First-principles data

CsCuAs (space group C2/m, No. 12), neutral Cu on the As site (Cu_As), supercell of 36 atoms
functional: r2SCAN
mean outward relaxation of the nearest neighbours around the defect: 0.025 angstrom
maximum atomic displacement in the host lattice: 0.093 angstrom

W₂Ru₅Ir (space group I4/mmm, No. 139), neutral Ru vacancy (V_Ru) (next to 8 Ru and 4 W), supercell of 32 atoms
functional: r2SCAN
mean outward relaxation of the nearest neighbours around the defect: -0.021 angstrom
maximum atomic displacement in the host lattice: 0.024 angstrom

NbCo₂Sn (space group Pmma, No. 51), neutral Nb vacancy (V_Nb) (14-fold site), supercell of 32 atoms
functional: PBEsol
mean outward relaxation of the nearest neighbours around the defect: 0.040 angstrom
maximum atomic displacement in the host lattice: 0.512 angstrom

Ti₅Cu₂Al₃ (space group P1̄, No. 2), neutral Ti on the Al site (Ti_Al) (next to 3 Al, 1 Cu and 8 Ti), supercell of 30 atoms
functional: r2SCAN
mean outward relaxation of the nearest neighbours around the defect: 0.005 angstrom
maximum atomic displacement in the host lattice: 0.072 angstrom

Ge₃Si₄C₃ (space group Cm, No. 8), neutral Si vacancy (V_Si) (next to 2 C), supercell of 30 atoms
functional: r2SCAN
remark: doubtful: the result may have an error that comes from the set-up or the analysis
mean outward relaxation of the nearest neighbours around the defect: 0.095 angstrom

FrSbO₃ (space group P1̄, No. 2), neutral Fr vacancy (V_Fr), supercell of 30 atoms
functional: HSE06
mean outward relaxation of the nearest neighbours around the defect: 0.030 angstrom
maximum atomic displacement in the host lattice: 0.160 angstrom

MnFeAl₁₂ (space group Amm2, No. 38), neutral Al vacancy (V_Al) (next to 9 Al, 1 Fe and 1 Mn), supercell of 28 atoms
functional: r2SCAN
mean outward relaxation of the nearest neighbours around the defect: -0.066 angstrom
maximum atomic displacement in the host lattice: 0.197 angstrom

Mg₂Fe₃P (space group R3̄m, No. 166), neutral Mg on the Fe site (Mg_Fe), supercell of 24 atoms
functional: r2SCAN
remark: not the ground state
mean outward relaxation of the nearest neighbours around the defect: 0.078 angstrom
maximum atomic displacement in the host lattice: 0.223 angstrom